| compound | case | functional | remark | energy of mixing from ZrSnTe4 and ZrSnS4 as such sheets [meV/atom] |
|---|---|---|---|---|
| SnZrTe3S | two-dimensional crystal | MS-B86bl | doubtful: it includes the strain energy of another functional's geometry | -37.91 |